Calculated properties

LAK on r2SCAN geometries gives an O atom (bonded to 1 In, 1 Ga and 1 Zn; 2.61 Å from the defect) at an O vacancy holding one H (charge -1; as H on metal; the missing O was bonded to 2 In and 1 Ga; nearest metals Ga at 1.9 Å, In at 2.0 Å, In at 2.2 Å, Zn at 3.3 Å and Zn at 3.4 Å) in low-density a-InGaZnO$_{4}$ (ρ = 4.75 g/cm³) (remark: such values missed their lab check; a learned potential made the glass; the structure isn't a minimum in HSE06; metals trap two of the electrons, and in HSE06 such forms are almost never as stable as charge +1) a ¹⁷O quadrupolar coupling constant C_Q of 4.72 MHz.